Computed values

rev-vdW-DF2 run on Rh-substituted Mo3Si(110) (Si-terminated, one Si → Rh, site depth 3.2 Å) finished: height h of Rh above the top atoms of the bare surface = -3.20 Å, Rh off-centering distance = 0.03 Å, shortest Rh–Mo distance = 2.67 Å, Bader charge of the rhodium atom = -0.90 e, maximal displacement magnitude among host atoms = 0.05 Å